First-principles data

- uncovered (111) face of rhodium, Cr atom (in C4CrO4; bonded to 4 C, and to 3 Rh of the surface) of reacted Cr(CO)6 (split into C4CrO4 (on Rh) and 2 × CO (on Rh)), surface coverage 1.01 nm⁻²: r2SCAN+rVV10 (remark: other products may be lower) shortest Cr–C bond length 1.88 Å, Cr-C bond length (max) 2.02 Å, shortest Cr(adsorbate)–Rh(surface) bond length 2.42 Å, Cr-Rh bond length to surface (max) 2.62 Å, perpendicular height above the outermost heavy atom of the adsorbate-free substrate 1.9 Å